First-principles data

At the DFT (r2SCAN) level, Ti8FeCo2 (C2/m, #12) shows a volume-specific absorption cross-section σ_abs/V of a small sphere in H₂O (400–700 nm) of 9.5 μm²/μm³ and a volume-specific absorption cross-section σ_abs/V of a small sphere in H₂O (700–1350 nm) of 3.5 μm²/μm³.
At the DFT (r2SCAN) level, Ca3Cu3Zn (Cmcm) shows a hyperbolic window width of 0.00 eV and a ⟨ε2^inter⟩ (800–2500 nm) of 47.
According to hybrid DFT (HSE06), Ni6Pd2Pt (P4_2/mnm, #136) has a computed electronic band gap of 0.00 eV.
At the DFT (r2SCAN) level, LiSrSbS3 (P2_1/c, #14) shows an electron effective mass at 5° from the normal to the bc plane of 0.21 m_e, a me* (5° from [001]) of 0.85 m_e and an electron effective mass along b of 0.92 m_e.